DFT results

[r2SCAN meta-GGA] monoclinic Ti₄V₃Mo₄ in No. 12: elastic constant C44 = 76.7 GPa, elastic constant C55 = 73.3 GPa, elastic constant C66 = 49.5 GPa, elastic constant C15 = 3.7 GPa, elastic constant C25 = -16.0 GPa, elastic constant C35 = -2.0 GPa